Q: What does PBEsol give for polar orthorhombic (Pca21) ZrO2 with Se on 3.12% of the anion sites (stress-free, Zr32O62Se2 cell) (remark: not checked against measurements)?
A: The Hill bulk modulus is 193 GPa and the Hill shear modulus is 83 GPa.

Task: estimate the optB86b-vdW on r2SCAN geometries result for an Y substitutional on Nb in NbC (niobium carbide) (space group #225) (remark: not checked against measurements).
Answer: solution energy (against bulk Y and bulk Nb) 0.67 eV

Task: estimate the HSE06 result for a substitutional Se atom adjacent to a Si vacancy in diamond cubic silicon (space group #227) (energetically preferred configuration in each charge state).
Answer: change in formation energy at a hydrostatic volume change of -1.5% (charge -1, Fermi level at the valence band top) -154 meV, change in formation energy at a hydrostatic volume change of +1.5% (charge -1, Fermi level at the valence band top) 124 meV, change in formation energy at -2% biaxial strain in the (001) plane in the most favourable orientation (charge -1, Fermi level at the valence band top) -524 meV, change in formation energy at -1% strain under uniaxial stress along [110] in the most favourable orientation (charge -1, Fermi level at the valence band top) -231 meV and change in formation energy at +1% strain under uniaxial stress along [110] in the most favourable orientation (charge -1, Fermi level at the valence band top) -31 meV

Task: estimate the HSE06 result for Ga_Al near the a-Al2O3/a-In3GaZn2O8 interface (site in the amorphous Al2O3 film, 1.7 Å off interface 1, CN = 4 (O)) (remark: one site in one model; shallow levels aren't counted).
Answer: stable charge across the gap of amorphous In3GaZn2O8 0.00 e

Task: estimate the HISS result for a Ge substitutional on Hf in ordered Hf0.5Zr0.5O2 (space group #7) (spin magnetic moments of 1 and 0 μB in charge states +1 and 0, respectively) (remark: such values missed their lab check).
Answer: emission width at 0 K (electron capture at charge +1) 0.56 eV

Q: What does binary-encounter-Bethe (BEB) theory on G0W0 levels//ωB97X-D3(BJ) give for gaseous Te(SiH3)2 (name: bis(silyl)tellurium) (remark: this method missed its lab check)?
A: The peak total electron-impact ionization cross section is 15.3 Å².

Q: What does HSE06 give for a missing Si atom adjacent to the O interstitial in 4H-silicon carbide (at the h site of Si, total magnetic moment 1 μ_B for q = +1 and 0 μ_B for q = 0) (remark: the same atoms are lower as another defect; the spin is unsure; may be a broken-symmetry spin state; such values missed their lab check)?
A: The relaxation energy (charge +1, from the geometry of charge 0) is 0.52 eV, the Huang Rhys factor (charge +1, from the geometry of charge 0) is 9.3, the effective phonon energy (charge +1, along the +1/0 configuration coordinate) is 50 meV, the relaxation energy (charge 0, from the geometry of charge +1) is 1.03 eV, the Huang Rhys factor (charge 0, from the geometry of charge +1) is 23 and the effective phonon energy (charge 0, along the +1/0 configuration coordinate) is 42 meV.

Task: estimate the HISS result for H interstitial near the o-Hf0.5Zr0.5O2(100)/a-SiO2 interface (1.8 Å into the amorphous SiO2 from interface 1, bonded to 1 O at charge +1, bonded to 1 Si at charge -1, Fermi level at the VBM of orthorhombic Hf0.5Zr0.5O2, against H2 molecules) (remark: one site in one model; not checked against measurements).
Answer: formation energy (charge +1) -4.04 eV and formation energy (charge -1) 4.67 eV